Simulation summary

Within GGA-PBEsol, VTa3NbC5 (space group R3m, no. 160) is found to have an average DOS within approximately ±0.4 eV of the Fermi level of 0.377 states/eV per atom. A (10-11) slab of Y4Rh2Au (film thickness ~12 Å, plane indexed on the ordered lattice) was studied in r²SCAN, where its E_vac − EF equals 2.94 eV. the Pd3Ni7 (100) surface (space group C2/m, no. 12) (12.7 Å slab) was studied in MEAM (force field), where its specific surface energy equals 1.85 J/m2. A neutral zinc vacancy defect (VZn) in HfRh2Zn (space group P4/mmm, no. 123) (32-atom host supercell, chemical potentials taken from the elemental phases) was studied in GGA-PBEsol, where its ΔEf equals 2.40 eV. Within GGA-PBEsol, Ru4AuAl5 (space group P4/mmm, no. 123) is found to have a calculated E_gap of 0.00 eV. Within HSE, the Cs2AuMnBr6 (100) surface (space group I4/mmm, no. 139) (3.9 Å slab) is found to have an ionization potential of 6.70 eV. A neutral silicon vacancy defect (VSi) in YPd5Si (space group P4/mmm, no. 123) (28-atom supercell) was studied in r2SCAN-L, where its average DOS within approximately ±0.4 eV of the Fermi level equals 0.396 states/eV per atom. TaMn4Rh (space group F-43m, no. 216) was studied in r²SCAN, where its a-axis lattice constant equals 6.635 Å. Within HSE, a neutral selenium vacancy defect (VSe) (next to 2 Al and 1 Ga) in GaAlSSe2 (space group Cc, no. 9) (30-atom supercell) is found to have an average outward relaxation of the first-neighbor shell around the defect of -0.160 Å and a maximum host-atom displacement Δr_max of 0.859 Å. Within r²SCAN, cadmium substituting for indium (CdIn) (site 2 of 3) in Sr2RhPd3In4 (space group C222, no. 21) (1 out of 12) is found to have a substitutional energy of 0.41 eV. Within N12-SX, RaCd2P2 (space group P-3m1) is found to have a calculated lowest direct band-gap energy E_dir of 1.359 eV. The (110) surface of Hf5MoRu4 (space group P4/mmm) (4.5 Å film) was studied in r2SCAN+D3(BJ)-ATM, where its E_vac − EF equals 4.00 eV.